compound & system & theory & remark & result \\
\hline
cyclic adsorbate cyclo[C(CC)CCH(O)CCHCH] on a Mo(111) slab & - & r2SCAN+rVV10//rev-vdW-DF2 & the same calculation in rev-vdW-DF2 missed its lab check & formation energy (gas-phase references: CH$_{4}$, H$_{2}$O, H$_{2}$) 8.66 eV \\
fluorine interstitial defect in a-In-Zn-O, In/Zn = 1/5 & site of a threefold-coordinated fluoride anion at charge -1, F–Zn distances of 1.99, 2.15 and 2.15 Å, Fermi energy at the conduction band edge, with respect to ½F$_{2}$ & HSE & a learned potential made the glass; not checked against measurements; one site in one model & energy of formation for charge state -1 -2.73 eV \\